[HSE06 ΔSCF on r²SCAN+rVV10 geometries] amorphous SiO2 with 4.1 OH groups/nm², surface O atom (bonded to Si, and to Si of the adsorbate; 0.5 Å below the adsorbate-free surface's top heavy atom) beside the adsorbed product of the step O-H* + SiH3(NSi2H6) → O-SiH2(NSi2H6)* + H2, adsorbed at a surface density of 0.69 × 10¹⁴ per cm² (remark: its lab check passed, but had no case like this; one small patch, and a learned potential made the glass; the surface is metastable, as it has a lower form; the product may have lower forms): core-level O 1s binding energy (from the vacuum level of the adsorbate-free surface, calibrated to one measured line) = 537.94 eV, core-level O 1s binding-energy shift (relative to the substrate's own line) = -0.23 eV
[r²SCAN+rVV10] amorphous HfO2 with 6.7 OH groups/nm², C atom (bonded to 3 H and C) of intact adsorbed EtOH, adsorbed at a surface density of 0.84 × 10¹⁴ per cm² (remark: one small patch, and a learned potential made the glass): bond length C-H = 1.09 Å, bond length C-C = 1.51 Å, height above the adsorbate-free surface's top heavy atom = -0.3 Å
[DD-r²SCAN] 3C-SiC [F-43m], Ga on Si's site, in its lowest form at each charge (remark: not checked against measurements): lowest principal value of the elastic dipole (positive if it expands the crystal) (charge 0) = 2.1 eV, middle principal value of the elastic dipole (positive if it expands the crystal) (charge 0) = 8.7 eV, highest principal value of the elastic dipole (positive if it expands the crystal) (charge 0) = 8.7 eV
[r²SCAN ΔSCF on r²SCAN+rVV10 geometries] bare Si(100) p(2×2) surface with tilted dimers, N atom (bonded to 3 Si, and to Si of the surface) of intact adsorbed trisilylamine, adsorbed at a surface density of 0.85 × 10¹⁴ per cm² (remark: its lab check passed, but had no case like this; at best metastable, as a reacted form is lower): core-level N 1s binding energy (from the vacuum level of the adsorbate-free surface, calibrated to one measured line) = 404.20 eV
[HSE06-D3//r²SCAN+rVV10] hexafluoroacetylacetone (enol) adsorbed on bare β-Ga2O3(010), molecular adsorbate, areal density 0.73 nm⁻² (remark: not checked against measurements; the surface is metastable, as it has a lower form; at best metastable, as a reacted form is lower in r2SCAN+rVV10; a bond of the surface opens): adsorption energy (negative if bound) = -2.45 eV
[rev-vdW-DF2//r²SCAN+rVV10] copper (110) surface, bare before adsorption, with 11.2 × 10¹⁴ N atoms/cm² adsorbed, reaction 1/2 N2(g) → N(surface), 0.72 nm² slab cell (remark: r2SCAN+rVV10 missed its lab check; a rebuilt layer, which a real surface needn't reach): mean reaction energy (from zero up to this coverage) = 0.73 eV, mean reaction energy (from 8.4 per nm² up to this coverage) = 1.14 eV
[r²SCAN] amorphous In-Ga-Zn oxide (In:Ga:Zn = 2:1:2), O atom (bonded to 1 In, 1 Ga and 2 Zn; to 1 In, 1 Ga and 1 Zn without the defect; 3.52 Å from the defect) at interstitial H (charge +1; as a hydroxyl; nearest metals Ga at 2.3 Å, Ga at 2.5 Å, Zn at 2.7 Å, Ga at 3.3 Å and In at 3.3 Å) (remark: such values missed their lab check; a learned potential made the glass; includes a lasting rearrangement of the glass): quadrupole coupling C_Q of ¹⁷O = -2.35 MHz, field-gradient asymmetry η = 0.41
[ωB97M-V/C-PCM//B3LYP-D4] aqueous cleavage of the Si-O bond of Si(CH(CH3)2)(OH)2-OSiH3 (a cluster model of a low-k film or a silane's monolayer) by HF with H3O⁺, 3 extra explicit H2O, [preassociated etchant] = 1 M, associative alternative to the lowest-energy path found (remark: this method missed its lab check): Gibbs energy barrier at 25 °C (largest rise from the reactants or any minimum reached first) = 87.5 kJ/mol
[transition-state theory on rev-vdW-DF2//r²SCAN+rVV10] Mo (110), bare, MoO2Cl2 adsorbed on a full inhibitor layer of 1-hexyne (bound by BuCCH → C6H9* + ½ H2; 5.9 per nm²), at a gas pressure of 10 Pa, in a 1.54 nm² simulation cell (remark: not checked against measurements; with estimated vibrations): log10 of the equilibrium fractional coverage by the intact molecule, ignoring reactions (400 °C) = -10.5
[r²SCAN+rVV10] 8-cation-layer CeO2(110) slab (fluorite, Fm-3m) in vacuum, 1 O per face in a 42 Å² surface unit cell, each replaced with 2 F (remark: not checked against measurements): mean cation Bader charge in cation layer 1 (counted from the surface, mean of both faces) = 2.40 e, mean cation Bader charge in cation layer 2 (counted from the surface, mean of both faces) = 2.39 e, mean cation Bader charge in cation layer 3 (counted from the surface, mean of both faces) = 2.39 e, mean cation Bader charge in cation layer 4 (counted from the surface, mean of both faces) = 2.38 e
[r²SCAN+rVV10 + spin-orbit coupling] O2 on Te's site in free-standing monolayer 2H-MoTe2 (remark: such values missed their lab check): transition level above valence band (+1/0) = -0.27 eV, transition level below conduction band (+1/0) = 1.31 eV, transition level relative to the vacuum level (+1/0) = -5.22 eV, transition level above valence band (0/-1) = 1.13 eV, transition level below conduction band (0/-1) = -0.09 eV, transition level relative to the vacuum level (0/-1) = -3.82 eV
[PBEsol + defect scattering theory] Al3Pt2 [#164], antisite Al on the Pt sublattice (Al_Pt) (remark: not checked against measurements): residual resistivity in the dilute limit (averaged over directions) = 8.87 μΩ cm per at.%
[r²SCAN] α-Al2O3 [R-3c], Sc on Al's site, charge 0: Bader charge of O (mean over 3 atoms 2.0 Å from the defect's centre) = -1.58 e, Bader charge of O (mean over 3 atoms 2.1 Å from the defect's centre) = -1.61 e, Bader charge of Al (one atom 2.8 Å from the defect's centre) = 2.51 e, Bader charge of Al (mean over 3 atoms 2.9 Å from the defect's centre) = 2.51 e, Bader charge of O (mean over 3 atoms 3.2 Å from the defect's centre) = -1.68 e, Bader charge of Al (mean over 2 atoms 3.2 Å from the defect's centre) = 2.51 e
[LAK] CeCo4B4-type B4LuRh4, relaxed using the r2SCAN functional: ballistic conductance per area (across the (001) plane) = 0.478 ×10¹⁵ S/m², ballistic conductance per area (across the (100) plane) = 0.535 ×10¹⁵ S/m², ballistic conductance per area (across the (110) plane) = 0.518 ×10¹⁵ S/m², ballistic conductance per area (across the (101) plane) = 0.561 ×10¹⁵ S/m², ballistic conductance per area (across the (111) plane) = 0.550 ×10¹⁵ S/m²
[transition-state theory with Eckart tunneling on PW6B95-D3(BJ)//ωB97X-D3(BJ)] silyl-transfer reaction AlH(CH3)2 + Si2H6 → Al(SiH3)(CH3)2 + SiH4 in the gas phase (remark: not checked against measurements): log10 of the rate constant in cm³ molecule⁻¹ s⁻¹ (100 °C, high-pressure limit) = -22.2, log10 of the rate constant in cm³ molecule⁻¹ s⁻¹ (200 °C, high-pressure limit) = -20.6, log10 of the rate constant in cm³ molecule⁻¹ s⁻¹ (300 °C, high-pressure limit) = -19.5, log10 of the rate constant in cm³ molecule⁻¹ s⁻¹ (400 °C, high-pressure limit) = -18.7
[rev-vdW-DF2] NH3 coadsorbed with EtCp on Ru(0001) (EtCp preadsorbed at 1.3 nm⁻²), slab cell with a surface area of 1.59 nm²: net Bader charge on the adsorbate = 0.11 e, work function change on adsorption = -0.34 eV, highest harmonic wavenumber of the adsorbate = 3424 cm-1
[r²SCAN] zinc-blende GaP [F-43m], interstitial H, in the lowest form on its migration path (remark: not checked against measurements): relaxation volume (charge -1, Fermi level at the valence band top) = 2.3 Å³, relaxation volume (charge -1, Fermi level at the conduction band bottom) = 5.4 Å³
[rev-vdW-DF2] transfer of one CH3 group from adsorbed Al(Me-amd)(CH3)2 to the Al/Ir-terminated IrAl(110) surface to leave adsorbed Al(Me-amd)(CH3), Me-amd: N,N'-dimethylacetamidinate (remark: this method puts whole depositions too far uphill): reaction energy (each species adsorbed separately) = -0.41 eV
[r²SCAN+rVV10] a free-standing (100) film of 8 cation layers cut from tetragonal (P42/nmc) ZrO2, indexed on a 3.6 × 3.6 × 5.2 Å cell, with 1 × (O added as a peroxide) on each face per 37 Å² cell (remark: not checked against measurements; it may have no barrier to the lower form; only metastable): spacing between cation layers 1 and 2 (counted from the surface, mean of both faces) = 1.460 Å, spacing between cation layers 2 and 3 (counted from the surface, mean of both faces) = 1.994 Å, spacing between cation layers 3 and 4 (counted from the surface, mean of both faces) = 1.723 Å, spacing between cation layers 4 and 5 (counted from the surface, mean of both faces) = 1.857 Å
[ωB97M-V without VV10//ωB97X-D3(BJ)] gaseous Ir(Me-amd)(cod), name: (1,5-cyclooctadiene)(N,N'-dimethylacetamidinato)iridium: dipole moment = 2.68 D
[r²SCAN] PtAl [P213], free-standing 0.69 nm thick (110) film, 12 atomic layers, both faces Al-terminated and cut 0.65 Å above the next Al/Pt layer (remark: this method missed its lab check on elements' work functions): work function = 4.67 eV
[r²SCAN + spin-orbit coupling] CaCu5 [P6/mmm] (remark: not checked against measurements): Fermi surface area summed over both spins = 31.5 Å⁻², mean Fermi velocity = 8.45 ×10⁵ m/s, density of states at the Fermi level = 0.366 states/(eV atom)
[r²SCAN+rVV10 on rescaled r²SCAN geometries] AlMo3 [#223], Cl interstitial (Cl_i), most stable position, Cl coordination: 3 Mo + 2 Al, Cl precursor: HCl, by-product: H2 (remark: not checked against measurements): solution energy (without zero-point energy) = 7.26 eV, solution energy (with zero-point energy from r2SCAN) = 7.28 eV
[r²SCAN on HSE06 geometries] zinc-blende GeSi, Si vacancy (V_Si), an ordered alloy, charge -1, spin 3/2, about Td symmetry, nucleus: Si with 4 Ge at 2.40 to 2.42 Å, 2.42 Å from the atom with the most spin, mean of 12 alike (remark: the isotropic part lacks core polarization): isotropic ²⁹Si hyperfine coupling a = -8.83 MHz, axial ²⁹Si hyperfine coupling b (A∥ = a + 2b) = -1.87 MHz